Calculated properties

Task: estimate the PET-OMat-S (machine-learned potential) result for Ga2AlNP2 (space group Imm2).
Answer: E_f -0.45 eV per atom

Task: estimate the DFT-r2SCAN result for HfIr3CoRh2As4 (space group Pm) (remark: doubtful: it includes the strain energy of another functional's geometry).
Answer: E_f -0.35 eV per atom

Q: What does DFT-r2SCAN give for A15 Nb3Ga (space group Pm-3n)?
A: The E_f is -0.24 eV per atom.

Task: estimate the PET-OMAD-S (machine-learned potential) result for In2GaAlAs4 (space group Cm).
Answer: E_f -0.26 eV per atom

Q: What does MACE-MPA-0+D3(BJ) (machine-learned potential) give for ZnCdHfGeO6 (space group R3)?
A: The E_f is -2.21 eV per atom.

Q: What does PBE+D3(BJ) give for Cd2HgSeTe2 (space group P3m1)?
A: The E_f is -0.30 eV per atom.

Task: estimate the DFT-PBEsol result for CsNiCl3 (caesium nickel chloride) (space group P6_3/mmc).
Answer: E_f -1.27 eV per atom

Task: estimate the DFT-PBE result for W3Cr2MoN6 (space group R3) (remark: doubtful: it includes the strain energy of another functional's geometry).
Answer: E_f -0.50 eV per atom